crystal  theory  remark  Cahill-Pohl minimum thermal conductivity at 300 K [W/(m K)]  Cahill-Pohl minimum thermal conductivity at high temperature [W/(m K)]  longitudinal speed of sound [km/s]  transverse speed of sound [km/s]
amorphous Si₁₂.₃La₄.₈Te₁₇.₁O₆₅.₉  r2SCAN+rVV10  a learned potential made the glass  0.68  0.72  3.66  2.12